Simulation summary

formula & space group & case & theory & result \\
\hline
NbMo$_{3}$S$_{8}$ & Imm2 & -1.6% uniaxial strain along [100] & PBE+D3(BJ) & maximum distance from Nb to its first-shell neighbors 2.447 Å; average transverse strain 0.271 % \\
In$_{4}$B$_{2}$As$_{3}$Sb$_{3}$ & C2 & - & r2SCAN+rVV10 & calculated direct gap E$_{g}$,dir 0.273 eV \\